Simulation summary

Crystal, Case, Theory, Remark, Activation barrier with respect to the separately adsorbed reactants [eV]
Mo(CO)6* + O* → Mo(CO)5* + CO2* over Mo(110) at an O precoverage of 4.6 per nm², in-plane cell area 1.75 nm², optB88-vdW//rev-vdW-DF2, "the same calculation in rev-vdW-DF2 missed its lab check on clean surfaces' barriers; the barrier may be too high, as the path starts above the reactants' lowest state", 1.94
reaction Ru(dmpd)2* + H* → Ru(dmpd)* + Hdmpd* on Ru(0001) precovered with 5.0 H per nm², "1.59 nm² cell, Hdmpd: 2,4-dimethyl-1,3-pentadiene, dmpd: 2,4-dimethylpentadienyl", optB88-vdW//rev-vdW-DF2, "the same calculation in rev-vdW-DF2 missed its lab check on clean surfaces' barriers; the search may have missed a lower arrangement of the layer; the barrier may be too low, as DFT didn't follow the whole path; DFT didn't follow the whole path", 1.05
step MoO(OH)Br2* + H* → MoOBr2* + H2O* on the Si-terminated (112) facet of the tetragonal phase of MoSi2, -, optB88-vdW//rev-vdW-DF2, "the same calculation in rev-vdW-DF2 missed its lab check; the surface itself rearranges; only an estimate, as no saddle converged; further bonds break past the saddle", 1.01
reaction C2H2* + O* → CHC* + OH* on the Cu(111) surface, -, rev-vdW-DF2, this method missed its lab check, 1.14
reaction TiCpCl2* + AlH(CH3)2Cl* → Ti(CH3)CpCl2* + AlH(CH3)Cl* on Al-terminated γ-TiAl(110), -, r2SCAN+rVV10//rev-vdW-DF2, "the same calculation in rev-vdW-DF2 missed its lab check; the energy of spin polarization is rev-vdW-DF2's; a bond is so stretched that an adsorbate may be little more than its pieces; the barrier may be far too high, as the path may not begin at the reactant's lowest pose; only an estimate, as no saddle converged; the slab's lower magnetic state isn't used; further bonds break past the saddle", 1.40
elementary step Cp2ScCl_ads + AlH3_ads → Cp2Sc_ads + AlH3Cl_ads on the Al/Sc-terminated (111) facet of Al3Sc, -, r2SCAN+rVV10//rev-vdW-DF2, "the same calculation in rev-vdW-DF2 missed its lab check; a lower path, on which other bonds change too, may exist; only an estimate, as no saddle converged", 0.71
reaction TiCp2* + H* → Ti(Cp)* + CpH* on N/Ti-terminated TiN(100), -, r2SCAN+rVV10//rev-vdW-DF2, "the same calculation in rev-vdW-DF2 missed its lab check; the saddle is only one stage's, and another may be higher; DFT didn't follow the whole path", 1.20
reaction Me-amd* + HI* → HMe-amd* + I* on Rh(111), "HMe-amd: N,N'-dimethylacetamidine, Me-amd: N,N'-dimethylacetamidinate", r2SCAN+rVV10//rev-vdW-DF2, the same calculation in rev-vdW-DF2 missed its lab check; the slab's lower magnetic state isn't used, 0.15
surface step IrF2* + H* → IrF* + HF* on the Al/Ir-terminated (110) face of IrAl, -, r2SCAN+rVV10//rev-vdW-DF2, "the same calculation in rev-vdW-DF2 missed its lab check; the surface itself rearranges; a lower path, on which other bonds change too, may exist; only an estimate, as no saddle converged; further bonds break past the saddle", 1.45
the reaction Al(CH3)2ClI* + Cu* → Al(CH3)ClI* + Cu(CH3)* on Al-terminated θ-CuAl2(001), -, optB88-vdW//rev-vdW-DF2, "the same calculation in rev-vdW-DF2 missed its lab check; the surface itself rearranges; the path may rise further; only an estimate, as no saddle converged", 0.51
reaction CH2CHCH2* + O* → CH2CCH2* + OH* on the Ir(211) surface, -, rev-vdW-DF2, this method missed its lab check; a much lower path may exist, 2.17
step in which adsorbed NbF5 and adsorbed SiH3 react to give adsorbed NbF4 and adsorbed SiH3F on Si-terminated NbSi2(10-12), -, r2SCAN+rVV10//rev-vdW-DF2, "the same calculation in rev-vdW-DF2 missed its lab check; the saddle is only one stage's, and another may be higher; a lower path, on which other bonds change too, may exist; DFT didn't follow the whole path", 1.02
reaction CH2CO* + O* → CHCO* + OH* on the Co(0001) surface, -, rev-vdW-DF2, this method missed its lab check, 1.04
formation of Al(CH3CH(CH2)CH3)2F* and TaF4* from Al(CH3CH(CH2)CH3)2* and TaF5* on the Al termination of Al3Ta(110), -, RPBE//rev-vdW-DF2, -, 0.05
formation of SiH3SiH2SiH2* and HCl* from Si3H8* and Cl* on the Si-terminated (021) surface of C49-TiSi2 (lattice constants a < c < b), -, rev-vdW-DF2, this method missed its lab check; an adsorbate has partly split, 2.14
reaction Zr(Cp)* + H* → Zr* + CpH* on Si-terminated ZrSi2(021) (axes c < a < b), -, rev-vdW-DF2, "this method missed its lab check; only an estimate, as no saddle converged", 3.51
reaction Ir(acac)2* + H* → Ir(acac)* + Hacac* on Si-terminated IrSi(011) (axes b < a < c), "Hacac: acetylacetone (enol), acac: acetylacetonate", RPBE//rev-vdW-DF2, "a much lower path may exist; only an estimate, as no saddle converged", 1.58
step in which adsorbed Al(CH3)2ClF and adsorbed TiF3 react to give adsorbed Ti(CH3)F3 and adsorbed Al(CH3)ClF on Al-terminated Al3Ti(110), -, optB88-vdW//rev-vdW-DF2, the same calculation in rev-vdW-DF2 missed its lab check; a lower minimum lies just before the saddle, 1.18
elementary step Al(CH3CH(CH2)CH3)2* + RhF6* → Al(CH3CH(CH2)CH3)2F* + RhF5* on RhAl(110) with mixed Al/Rh termination, -, optB88-vdW//rev-vdW-DF2, the same calculation in rev-vdW-DF2 missed its lab check; a lower minimum lies just before the saddle; further bonds break past the saddle; the top lies below the separated reactants or products, -1.29
the reaction NH2* + O* → NH* + OH* on N-terminated ε-TaN(10-11), -, r2SCAN+rVV10//rev-vdW-DF2, "the same calculation in rev-vdW-DF2 missed its lab check; the barrier may be too low, as DFT didn't follow the whole path; a much lower path may exist", 1.39
the reaction RuCl* + H* → Ru* + HCl* on Ru/Si-terminated CsCl-type RuSi(110), -, RPBE//rev-vdW-DF2, the top lies below the separated reactants or products, 1.45